When Li3In(110) (space group Fm-3m) (film 9.4 angstroms in thickness) is calculated with DFT (PBE), the mean distance to the nearest neighbour is 2.828 Å, the distance between the film's outermost nuclei is 7.399 Å and the shortest distance between two atoms is 2.787 Å. When ordered Sn0.0625Ge0.0625Si0.875 (space group Amm2) is calculated with PET-MAD-S 1.6 (machine-learned potential), the volume is 21.1 Å³/atom. When CrB4(110) (space group Immm) (film 9.7 angstroms in thickness) is calculated with SevenNet-l3i5 (machine-learned potential), the surface energy is 2.21 J/m2. When ordered MoS1.25Te0.5Se0.25 (space group Pm) is calculated with DFT-LDA, the formation energy is -0.80 eV/atom. When In2GaP2As(010) (space group Imm2) (film 6.1 angstroms in thickness) is calculated with DFT (PBE) (remark: doubtful: it includes the strain energy of another functional's geometry), the surface energy is 0.66 J/m2. When arsenic incorporated on the sulfur sublattice (next to 3 Ta) in ordered Nb0.5Ta0.5SSe (space group P3m1) (substitution level 1/8) is calculated with PBE+D3(BJ), the lattice constant a is 3.393 Å, the lattice constant c is 12.07 Å, the mean distance from the doped site to its 3 nearest neighbours is 2.565 Å and the change in volume per atom is -0.022 %. When ordered Ge1.5SnSi0.5N4 (space group Pm) is calculated with PBEsol+D3, the volume is 13.4 Å³/atom. When PtSeTe (space group P3m1) is calculated with DFT-LDA (remark: doubtful: it includes the strain energy of another functional's geometry), the formation energy is -0.41 eV/atom. When Nb5V2(100) (space group C2/m) (film 9.3 angstroms in thickness) is calculated with r2SCAN meta-GGA, the density of states within about 0.2 eV of the Fermi level is 1.103 states/eV per atom. When Bi2Te3 (space group R-3m) is calculated with r2SCAN+D3(BJ), the calculated smallest direct gap is 0.473 eV. Experiment gives it a smallest direct gap of 0.18 eV. We ran DFT (PBEsol) on bromine incorporated on the selenium sublattice in ordered MnS0.5Se0.5 (space group C2/m) (biaxial ε_∥ = +3.6% in (11-20) ({110} in cubic indices), 1/9 substitution) (remark: not the ground state) and found that its lattice constant a is 6.426 Å, its lattice constant b is 3.532 Å, its lattice constant c is 6.445 Å, its mean distance from the doped site to its 6 nearest neighbours is 2.781 Å and its change in volume per atom is 0.551 %. We ran PBE+D3(BJ) on SnPtS3Se (space group Pm) (remark: doubtful) and found that its mean electronic relative permittivity is 13.73 and its long-wavelength refractive index (mean over directions) is 3.706.